First-principles data

gaseous NiCpH, name: (cyclopentadienyl)hydridonickel by binary-encounter-Bethe (BEB) theory on Hartree-Fock orbitals with an ωB97M-V threshold (remark: not checked against measurements; its ionization threshold is unsure; Hartree-Fock's electronic state may differ from DFT's) -> electron-impact TICS at 10 eV 0.365 Å², electron-impact TICS at 12 eV 1.22 Å², electron-impact TICS at 15 eV 2.51 Å², electron-impact TICS at 20 eV 5.12 Å², electron-impact TICS at 30 eV 9.06 Å², electron-impact TICS at 50 eV 12.5 Å²
reaction RhCl(CO)* → RhCl* + CO* on Si-terminated MnP-type RhSi(011) (axes b < a < c) by optB88-vdW//rev-vdW-DF2 (remark: the same calculation in rev-vdW-DF2 missed its lab check; the barrier may be far too high, as the path may not begin at the reactant's lowest pose) -> activation energy from the adsorbed reactant 0.94 eV
amorphous In-Ga oxide (In:Ga = 2:1), O atom (bonded to 2 In and 1 Ga; 2.27 Å from the defect) at an O vacancy (charge +2; the missing O was bonded to 2 In and 1 Ga; nearest metals Ga at 1.8 Å, In at 2.5 Å, In at 2.6 Å, In at 2.9 Å and In at 3.4 Å) by r2SCAN meta-GGA (remark: not checked against measurements; a learned potential made the glass; includes a lasting rearrangement of the glass; without the cell's charged background, about 0.2 eV higher per unit of positive charge; with the core hole its sign may differ) -> O 1s XPS binding energy shift (initial-state approximation) referenced to the mean of all O sites in the defect-free film 0.12 eV, initial-state ΔBE(O 1s) vs. the same atom without the defect 0.32 eV
a-InGaZnO₄ model prepared by cooling at 3 K/ps, O atom (bonded to 1 In and 2 Ga; 2.98 Å from the defect) at an O vacancy (charge +2; the missing O was bonded to 1 In, 1 Ga and 2 Zn; nearest metals Zn at 2.1 Å, In at 2.2 Å, Zn at 2.3 Å, Ga at 2.6 Å and Ga at 3.6 Å) by LAK on r2SCAN geometries (remark: such values missed their lab check; a learned potential made the glass; includes a lasting rearrangement of the glass) -> nuclear quadrupole coupling constant C_Q of ¹⁷O 5.49 MHz
NiAl in Pm-3m, free-standing 3.04 nm thick (110) film, 15 atomic layers, with 8.6 N atoms/nm² adsorbed in an ordered layer on the top face by PBEsol on rescaled r2SCAN geometries (remark: this method missed its lab check on elements' work functions) -> average work function of the top and bottom surfaces 5.34 eV
AlRh in Pm3̄m, cubic, isolated 0.84 nm thick (110) slab, 4 ML thick by RPBE on rescaled r2SCAN geometries -> DOS at EF 0.459 states/(eV atom)
aqueous conversion of [Bi(NH3)3(H2O)3]³⁺ (roughly octahedral, singlet) to [Bi(NH3)3(H2O)5]³⁺ (dodecahedral, singlet), balanced with H2O(l) by r2SCAN-D4/SMD//B3LYP-D4 with no outer waters (remark: not checked against measurements) -> standard Gibbs energy difference (products − reactants) at 25 °C 3.0 kJ mol⁻¹
wurtzite GaN, gallium vacancy next to the nitrogen vacancy (VGa–VN), charge +3, spin 3/2, about Cs symmetry, nucleus: Ga with 4 N at 1.94 to 1.95 Å, 3.51 Å from the atom with the most spin, mean of 2 alike by PBEsol on HSE06 geometries (remark: a state with opposed spins is lower; the ground state is unsure; the isotropic part lacks core polarization) -> isotropic hyperfine parameter a(⁶⁹Ga) -5.50 MHz, ⁶⁹Ga anisotropic hyperfine parameter b (A∥ = a + 2b) 0.19 MHz